Computed values

Er4Rh3Pt9 in Pm-3m, cubic
functional: r2SCAN
bulk modulus K: 190 GPa